Simulation summary

cubic boron nitride, vacancy–S defect pair (Vac<sub>B</sub>–S<sub>N</sub>), q = +1, S = 1/2, approximate Cs symmetry | HSE06 (remark: may be spin-contaminated) | spin population summed over all B atoms 0.03 electrons | spin population summed over all N atoms 0.92 electrons | spin population summed over all S atoms 0.05 electrons
carbon (#227), O–B defect pair (O<sub>C</sub>–B<sub>C</sub>), -2 charge state, S = 1/2, symmetry close to C1 | HSE06 | spin population summed over all B atoms 0.00 electrons | spin population summed over all C atoms 0.88 electrons | spin population summed over all O atoms 0.12 electrons
disilicon dinitride oxide (#36), O–B defect pair (O<sub>N</sub>–B<sub>Si</sub>), -1 charge state, S = 1/2, symmetry close to C1 | PBEsol on HSE06 geometries (remark: this charge is never the stable one) | spin population summed over all B atoms 0.46 electrons | spin population summed over all N atoms 0.19 electrons | spin population summed over all O atoms 0.15 electrons | spin population summed over all Si atoms 0.21 electrons
germanium, S–B defect pair (S<sub>Ge</sub>–B<sub>Ge</sub>), lattice parameters fixed at measured values, defect charge 0, total spin 1/2, approximate point group Cs | HSE06 | spin population summed over all B atoms 0.01 electrons | spin population summed over all Ge atoms 0.88 electrons | spin population summed over all S atoms 0.11 electrons